Simulation summary

MACE-MPA-0 (machine-learned potential) run on Mn5Cu in Cmmm finished: B_0 = 105 GPa